{"compound": "LaPdSi", "space_group": "#187", "system": "uniaxial [1-100] strain of -1.2%", "method": "PET-MAD-S 1.6 (machine-learned potential)", "frequency of the lowest Γ-point optical mode (negative values denote imaginary frequencies) [1/cm]": 100.1}
{"compound": "TaNbMn2", "space_group": "#123", "method": "PET-OMat-S (machine-learned potential)", "frequency of the lowest Γ-point optical mode (negative values denote imaginary frequencies) [1/cm]": 108.3}